First-principles data

Compound & Symmetry & Case & Functional & Result \\
\hline
koechlinite (MoBi$_{2}$O$_{6}$) & - & (111) facet & DFT (r2SCAN) & surface energy 0.58 J/m² \\
W$_{2}$NbCsSe$_{6}$ & P-62m, #189 & temperature: 600, bands: hse06, carriers: electrons, doping: 19 & AMSET without the carriers' screening of phonons (r²SCAN's bands fitted to HSE06's, with spin-orbit coupling) & Seebeck coefficient with 10¹⁹ electrons per cm³ at 600 K by AMSET -351 μV/K; peak power factor with electrons at 600 K by AMSET 7.9 μW/(cm K²); peak power factor with electrons at 600 K by AMSET along the best axis 11.3 μW/(cm K²); ratio of the best axis's peak power factor with electrons at 600 K by AMSET to the worst axis's at that doping 7.9; peak figure of merit with electrons at 600 K for an assumed lattice 0.37 \\
CuY$_{8}$P$_{5}$S$_{3}$ & P6$_{3}$/mmc, #194 & - & DFT (r2SCAN) & volume 21.3 Å³ per atom \\
ordered CuSe$_{0.5}$S$_{0.5}$ & P-4m2, #115 & - & r²SCAN+rVV10 & volume 18.4 Å³ per atom \\
Ni3CuAl5 & R3m & - & DFT (r2SCAN) & formation energy -0.54 eV per atom \\
Pd$_{4}$CuO$_{5}$ & Ama2, #40 & - & r²SCAN+U & largest atomic moment 0.62 μB; magnetisation 0.00 T; lead of parallel spins over the best other order -6 meV per magnetic atom \\
Sn$_{4}$Pt$_{4}$Hf$_{3}$Lu & P-43m, #215 & (100) facet & DFT (r2SCAN) & surface energy 1.73 J/m² \\
perovskite FeCaO$_{3}$ & Pnma, #62 & (100) facet & DFT (r2SCAN) & surface energy 1.00 J/m² \\
NbAl5 & P-62c & spin-orbit: if heavy & anisotropic Eliashberg theory in r²SCAN & superconducting temperature by anisotropic Eliashberg theory in r2SCAN, with any correction for spin-orbit coupling 13.4 K \\
Sn$_{3}$V$_{2}$Ti$_{3}$ & P6$_{3}$/mcm, #193 & - & DFT (r2SCAN) & volume 18.2 Å³ per atom \\
Lu$_{4}$As$_{3}$Se & Cmmm, #65 & - & DFT (PBEsol) & density 9.49 g/cm³; energy above competing phases -1 meV/atom; states at Fermi level 0.19 per eV per atom \\
AlScCO & R-3m, #166 & - & r²SCAN+rVV10 & shear modulus 131 GPa; Young's modulus 318 GPa \\